DFT results

Calculations on vacancy-ordered double perovskite caesium hafnium iodide (+3% (110) biaxial strain) with DFT-r2SCAN yield an average high-frequency dielectric constant of 3.591 and a n_∞ (orientational average) of 1.895. In the lab, unstrained BeO (wurtzite, P63mc) shows an electronic permittivity of 2.95. With DFT-PBEsol, we obtain for wurtzite BeO (P63mc) (+2.4% biaxial strain in the (0001) plane) an average high-frequency dielectric constant of 3.134. In experiments on unstrained AlN (P63mc), the electronic permittivity is 4.6. With DFT-PBE, we obtain for wurtzite AlN (P63mc) (-0.5% uniaxial strain along [0001]) an average high-frequency dielectric constant of 4.468. With DFT (LDA), we obtain for P-gold monobromide an average high-frequency dielectric constant of 6.673 and a n_∞ (orientational average) of 2.583.